Crystal & Symmetry & System & Functional & Remark & Result \\
\hline
BeCd₂S₄Se₂Zn₃ & No. 1 & - & DFT-PBEsol & - & directional harmonic mean hole mass ⟨1/m_h*⟩⁻¹ 0.365 mₑ; G_VRH 28.25 GPa; Young's modulus (Voigt–Reuss–Hill average) 74.76 GPa; highest phonon frequency at q = 0 for the cell used in the calculation 515.5 cm-1; Be₂CdS₂Se–Zn₂CdS₂Se mixing energy (Cmc21 endmembers as reference) 4.886 meV/atom; Poisson's ratio (Voigt–Reuss–Hill average) 0.323 \\
GeHfO₃ & No. 160 & - & TASK & - & directional harmonic mean hole mass ⟨1/m_h*⟩⁻¹ 1.697 mₑ \\
FScSe & No. 63 & - & DFT-PBEsol & - & directional harmonic mean hole mass ⟨1/m_h*⟩⁻¹ 0.465 mₑ; G_VRH 33.19 GPa; Young's modulus (Voigt–Reuss–Hill average) 85.10 GPa; highest phonon frequency at q = 0 for the cell used in the calculation 523.1 cm-1; Poisson's ratio (Voigt–Reuss–Hill average) 0.282; longitudinal sound velocity v_l (polycrystalline) 4.961 km s⁻¹ \\
Hg₂PbS₄Zn & No. 121 & - & DFT-PBEsol & - & directional harmonic mean hole mass ⟨1/m_h*⟩⁻¹ 0.692 mₑ; G_VRH 7.94 GPa; Young's modulus (Voigt–Reuss–Hill average) 22.75 GPa; elastic stiffness c11 74.46 GPa; elastic stiffness c12 55.95 GPa; elastic stiffness c13 50.34 GPa \\
Mg₄O₅Sr & No. 12 & - & r2SCAN+D4 & - & directional harmonic mean hole mass ⟨1/m_h*⟩⁻¹ 1.000 mₑ \\
InAl3TeSe3 & Cm & - & rVV10 & - & directional harmonic mean hole mass ⟨1/m_h*⟩⁻¹ 0.281 mₑ; G_VRH 14.96 GPa; Young's modulus (Voigt–Reuss–Hill average) 38.00 GPa; highest phonon frequency at q = 0 for the cell used in the calculation 406.6 cm-1; Poisson's ratio (Voigt–Reuss–Hill average) 0.270 \\
Al₂SSi & No. 122 & - & DFT-PBEsol & - & directional harmonic mean hole mass ⟨1/m_h*⟩⁻¹ 0.584 mₑ; G_VRH 33.15 GPa; Young's modulus (Voigt–Reuss–Hill average) 85.73 GPa; elastic stiffness c11 95.68 GPa; elastic stiffness c12 58.27 GPa; elastic stiffness c13 52.48 GPa \\
BaNbO₆ScSr & No. 8 & - & DFT-r2SCAN & doubtful & directional harmonic mean hole mass ⟨1/m_h*⟩⁻¹ 1.819 mₑ \\
CaIn2O4 & P21/m & - & DFT (LDA) & - & directional harmonic mean hole mass ⟨1/m_h*⟩⁻¹ 1.813 mₑ \\
CuGaTeS & Cc & - & AM05 & - & directional harmonic mean hole mass ⟨1/m_h*⟩⁻¹ 0.228 mₑ \\
Cl₃GeNa & No. 161 & - & DFT-r2SCAN & - & directional harmonic mean hole mass ⟨1/m_h*⟩⁻¹ 1.509 mₑ \\
BaRa3F8 & Pm-3m & - & DFT-r2SCAN & - & directional harmonic mean hole mass ⟨1/m_h*⟩⁻¹ 3.338 mₑ; highest phonon frequency at q = 0 for the cell used in the calculation 307.4 cm-1; RaF₂–BaF₂ mixing energy (Fm3̄m endmembers as reference) 2.340 meV/atom \\
Ag₂AlF₆Na & No. 148 & - & DFT-PBEsol & doubtful & directional harmonic mean hole mass ⟨1/m_h*⟩⁻¹ 5.431 mₑ \\
B₂NP & No. 115 & (001) in-plane biaxial strain of +0.8% & LAK & - & directional harmonic mean hole mass ⟨1/m_h*⟩⁻¹ 0.298 mₑ; E_strained − E_unstrained 1.654 meV/atom; mean in-plane stress σ_∥ (positive = tensile) 3.966 GPa \\
S₂TeZn₃ & No. 186 & - & DFT-PBEsol & doubtful: the gap is so narrow that the bands may be inverted & directional harmonic mean hole mass ⟨1/m_h*⟩⁻¹ 0.270 mₑ \\
Ca4Mg2Te5S & C2/m & - & DFT-r2SCAN & - & directional harmonic mean hole mass ⟨1/m_h*⟩⁻¹ 0.422 mₑ; highest phonon frequency at q = 0 for the cell used in the calculation 253.3 cm-1 \\
BeCa₂O₃ & No. 44 & - & DFT-PBEsol & doubtful & directional harmonic mean hole mass ⟨1/m_h*⟩⁻¹ 5.158 mₑ \\
Ag₂S₄SiSr & No. 23 & - & MVS & - & directional harmonic mean hole mass ⟨1/m_h*⟩⁻¹ 0.454 mₑ \\
HTeY & No. 187 & - & r2SCAN+rVV10 & - & directional harmonic mean hole mass ⟨1/m_h*⟩⁻¹ 0.212 mₑ \\
Ca4Cl5F3 & Pm & - & r2SCAN+D3(BJ)-ATM & doubtful & directional harmonic mean hole mass ⟨1/m_h*⟩⁻¹ 4.231 mₑ \\
IMnO₂Sb & No. 11 & - & mTASK & not the ground state & directional harmonic mean hole mass ⟨1/m_h*⟩⁻¹ 0.932 mₑ; largest single-site spin moment (m_max) 4.629 Bohr magnetons \\
AgInSeTe & No. 9 & - & DFT-r2SCAN & - & directional harmonic mean hole mass ⟨1/m_h*⟩⁻¹ 0.152 mₑ; highest phonon frequency at q = 0 for the cell used in the calculation 198.7 cm-1 \\
Ga₂O₆Sr₃ & No. 139 & - & DFT-PBEsol & - & directional harmonic mean hole mass ⟨1/m_h*⟩⁻¹ 1.080 mₑ; G_VRH 57.38 GPa; Young's modulus (Voigt–Reuss–Hill average) 148.9 GPa; elastic stiffness c11 180.1 GPa; elastic stiffness c12 136.8 GPa \\
ordered Ag₂S₀.₅Se₀.₅ & No. 99 & - & SCAN+rVV10 & - & directional harmonic mean hole mass ⟨1/m_h*⟩⁻¹ 0.352 mₑ \\